* Ag1 Al4 Ni3 (Im-3m): r2SCAN+rVV10 average DOS within approximately ±0.4 eV of the Fermi level 0.359 states/eV per atom, ΔE_mix vs. Pm-3m NiAl and Pm-3m AgAl 59.97 meV per atom